Simulation summary

revTPSS predicts that Se substituting for Sb (next to 1 Al, 1 Ga and 2 In) in InGaAlSb3 (Cm) (1 in 18) has a calculated width of the largest electronic gap close to EF of 0.271 eV and a calculated gap between the highest occupied and lowest unoccupied levels of 0.000 eV.